Calculated properties

compound, symmetry, case, functional, electron affinity χ [eV]
MgCdZn2Te4, Cm, "(0 1 0)-oriented surface, slab thickness = 4.4 Å", DFT-LDA, 3.17